Computed values

Bi2SbAsS6Se2 [P1]
functional: PET-MAD-S 1.6 (machine-learned potential)
volume: 30.4 Å³/atom

C2H4FNS [P-1], at 1 GPa
functional: HSE06+D3
theoretical band gap: 3.91 eV